DFT results

formula & space group & functional & mean density of states in a window of roughly ±0.4 eV centred on E$_F$ [states/eV per atom] \\
\hline
Ag$_5$CuSn$_6$ & R$\bar{3}$ & r²SCAN & 0.360 \\
MgScB$_4$ & Pmmm & RPBE & 0.197 \\